DFT results

- Al$_{4}$NAs$_{2}$P (R3m, #160): DFT (r2SCAN) theoretical min. direct gap 0.189 eV
- CdCN$_{2}$ (R$\bar{3}$m, #166): PBEsol0 theoretical min. direct gap 4.408 eV
- ScAgTe2 (R3m): GW (G0W0 from r2SCAN) theoretical min. direct gap 2.118 eV
- ordered Sr$_{0.25}$Ba$_{0.75}$S (R$\bar{3}$m, #166), using the SrPb$_{3}$S$_{4}$ cell parameters: DFT (r2SCAN) theoretical min. direct gap 2.361 eV
- Li$_{2}$Sr$_{2}$BrCl$_{5}$ (P1, #1), using the Li$_{2}$Ca$_{2}$BrCl$_{5}$ cell parameters: hybrid DFT (HSE06) theoretical min. direct gap 6.428 eV
- KLiS (P6$_{3}$/mmc, #194): hybrid DFT (HSE06) theoretical min. direct gap 3.788 eV
- ZrIrBi (F$\bar{4}$3m, #216), using the ZrIrSb cell parameters: TASK theoretical min. direct gap 1.107 eV
- Rb$_{2}$Li$_{2}$SSe (P4mm, #99), using the K$_{2}$Li$_{2}$SSe cell parameters: optB88-vdW theoretical min. direct gap 3.044 eV
- Ba2MgSe3 (Immm): hybrid DFT (HSE06) theoretical min. direct gap 2.893 eV, median optical transition energy 6.534 eV
- Mg2Cd2SSe3 (P3m1), +1% biaxial strain in the (11-20) plane: hybrid DFT (HSE06) theoretical min. direct gap 2.185 eV
- Ba$_{4}$Zn$_{2}$Sb$_{3}$P (Cm, #8), using the Ba$_{4}$Zn$_{2}$As$_{3}$P cell parameters: hybrid DFT (HSE06) theoretical min. direct gap 0.806 eV
- SrSe (P6$_{3}$/mmc, #194): hybrid DFT (HSE06) theoretical min. direct gap 3.457 eV; vs measured: SrSe (NaCl type, Fm-3m): smallest direct gap = 4.47 eV (single crystal, 2 K, direct gap at X point)